DFT results

crystal, space group, functional, surface energy γ [J/m²]
defect chalcopyrite Ga2HgSe4(103) surface, I-4, r2SCAN+rVV10, 0.59